[DD-PBE0 on HSE06 geometries] 4H-SiC in P63mc, Au on Si's site, 4H polytype, charge +1, spin 1, on the hexagonal site of Si, about Cs symmetry, nucleus: C with 3 Si at 1.86 Å and 1 Au at 2.12 Å, 3.47 Å from the atom with the most spin (remark: the ground state is unsure): ¹³C isotropic hyperfine parameter a_iso = 15.6 MHz, dipolar ¹³C hyperfine coupling constant T (A∥ = a_iso + 2T) = 16.5 MHz, Voronoi spin population of the atom = 0.369 electrons
[PBEsol on HSE06 geometries] diamond (C), Be_C, charge +1, spin 3/2, about Td symmetry, nucleus: C with 4 C at 1.53 to 1.54 Å, 5.05 Å from the atom with the most spin, mean of 12 alike: ¹³C isotropic hyperfine parameter a_iso = 0.39 MHz, dipolar ¹³C hyperfine coupling constant T (A∥ = a_iso + 2T) = 0.50 MHz, Voronoi spin population of the atom = 0.011 electrons